Simulation summary

(101) face of α-cristobalite (SiO2) bearing 4.9 single silanols (≡Si–OH) per square nanometre, reaction O-AlCl2* + N2H4 → O-AlCl(NHNH2)* + HCl (co-reactant's ligand exchange; following O-H* + AlCl3 → O-AlCl2* + HCl; the grafted Al is bonded to one O and one OH of the surface), periodic cell with a 1.63 nm² cross section by r2SCAN+rVV10 (remark: this method missed its lab check on barriers; the products lie above the transition state; the saddle covers only part of the step) => transition-state energy above the adsorbed reactants 1.37 eV, ΔETS (vs. separated reactants) 0.12 eV, overall energy barrier including desorption (largest rise from any state to a subsequent one) 1.88 eV